Crystal	Space group	Case	Functional	Result
La(SH)3	P63/m, hexagonal	-	DFT (r2SCAN)	conduction-band density-of-states effective mass 1.4 mₑ; conduction band effective density of states N_c at 300 K 4.4e+19 cm⁻³; spacing of the two lowest CBs 0.21 eV; hole eff. mass 0.76 mₑ; density-of-states mass m_d* for holes 0.78 mₑ; effective density of states in the valence band at 300 K 1.7e+19 cm⁻³
Cs3PdF5	P4/mbm, tetragonal	-	DFT (r2SCAN)	average Bader volume per Cs atom 34.6 Å3; average Bader volume per Pd atom 21.3 Å3; average Bader volume per F atom 16.2 Å3
ScRhAgIn	F-43m, cubic	-	DFT (r2SCAN)	imaginary part of the interband dielectric function at 0.5 eV 65; imaginary part of the interband dielectric function at 0.75 eV 31; imaginary part of the interband dielectric function at 1 eV 11; imaginary part of the interband dielectric function at 1.25 eV 14; imaginary part of the interband dielectric function at 1.5 eV 17; imaginary part of the interband dielectric function at 2 eV 10
SrRhCu2	Pmmn, orthorhombic	-	DFT (r2SCAN)	average volume per atom 19.9 Å³ per atom
NaBe2GaF8	C2/m	-	r2SCAN+SOC	energy separation of the spin-split valence bands 0.00 meV; valence-band spin-splitting strength α_v 0.00 eV Å; spin splitting of the conduction band 0.00 meV; conduction-band spin-splitting constant α 0.00 eV Å
SrAg2	Imma, orthorhombic	-	DFT (r2SCAN)	elastic modulus c44 17.8 GPa; elastic modulus c55 23.4 GPa; elastic modulus c66 15.3 GPa
KAsBrF3	P-1, triclinic	-	DFT (r2SCAN)	E_f -2.21 eV/atom
Sc3HfCo8	R3m, rhombohedral	-	DFT (r2SCAN)	magnetization 0.59 T; spin polarization at E_F -43 %
Cs2BaCdCl6	Fm-3m, cubic	-	r2SCAN+rVV10	energy separation between the two highest valence bands 0.00 eV
Li3TlTh2Te6	C2/m, monoclinic	-	r2SCAN+rVV10	average Bader volume per Li atom 4.5 Å3; average Bader volume per Tl atom 29.9 Å3; average Bader volume per Th atom 24.2 Å3; average Bader volume per Te atom 47.3 Å3
Cs2Sn3Se7	C2/c, monoclinic	119Sn Mössbauer resonance	r2SCAN+rVV10	average isomer shift relative to CaSnO3 or SnO2 1.44 mm/s
C32H22Cl2N2O4Pd	P-1, triclinic	-	r2SCAN+rVV10	average Bader charge of N -1.24 e; average Bader charge of H 0.13 e; average Bader charge of Pd 0.75 e; average Bader charge of C 0.15 e; average Bader charge of O -1.23 e; average Bader charge of Cl -0.56 e